Simulation summary

| compound | space group | method | remark | bulk elastic modulus [GPa] |
|---|---|---|---|---|
| PdIrHf2 | Cmcm | PBEsol | - | 181 |
| NiRh5 | P4/mmm | PBEsol | - | 284 |
| Cu3Co7 | P3m1 | EAM (force field) | - | 159 |
| Zr5Se5O3 | Cm | MACE-MPA-0 (machine-learned potential) | - | 62 |
| Ni3Pt3Co | Imm2 | PBEsol | - | 250 |
| Ga6Co5Mn | Immm | MACE-MPA-0 (machine-learned potential) | - | 151 |
| RhIr2Fe | Pmm2 | MACE-MPA-0 (machine-learned potential) | not the ground state | 287 |
| Ca3PClI2 | P4/mmm | PET-OMAD-S (machine-learned potential) | - | 37 |